First-principles data

GaAs5 (Cc, monoclinic), external pressure of 6 GPa; PBEsol+D3(BJ); density of states N(E) averaged over approximately E_F ± 0.4 eV: 0.310 states/eV per atom
Pb2Sr3Ba3SbGe3 (C2, monoclinic), under biaxial strain of -2% in the (010) plane; WC; density of states N(E) averaged over approximately E_F ± 0.4 eV: 0.504 states/eV per atom
BiZrSr2O6 (P21/c, monoclinic), uniaxial [010] strain of +0.75%; PBEsol; density of states N(E) averaged over approximately E_F ± 0.4 eV: 0.209 states/eV per atom; total energy per atom referenced to zero strain: 0.372 meV/atom; uniaxial stress (tension positive): 1.237 GPa
C8H6As2O2Te4 (P-1, triclinic), external pressure of 1.5 GPa; rev-vdW-DF2; density of states N(E) averaged over approximately E_F ± 0.4 eV: 0.131 states/eV per atom